Simulation summary

C at the Σ5 (001) twist grain boundary in fcc Ir, 1.35 solute atoms per nm² | r2SCAN meta-GGA (remark: this method missed its lab check) | segregation energy from its most stable site in bulk Ir (negative if bound) (most stable site): -1.21 eV